Computed values

Mn at the Σ5 (001) twist grain boundary in bcc Mo (substituting for Mo, 1.01 solute atoms per nm²) was studied in LDA + Landauer transport (remark: the same calculation in r2SCAN missed its lab check on pure metals' clean boundaries; what a magnetic solute adds depends strongly on the functional; the functionals differ on the solute's moment; may not be converged; its magnetic state is unsure), where its RA_↑ equals 2.12 fΩ m² and its AR_↓ equals 2.12 fΩ m².
Mn at the Σ9 (114)[1-10] symmetric tilt grain boundary in fcc Ir (substituting for Ir, 0.8 solute atoms per nm²) was studied in LDA + Landauer transport (remark: the same calculation in r2SCAN missed its lab check on pure metals' clean boundaries; a lower structure may exist; what a magnetic solute adds depends strongly on the functional; may not be converged), where its RA_↑ equals 1.12 fΩ m² and its AR_↓ equals 1.14 fΩ m².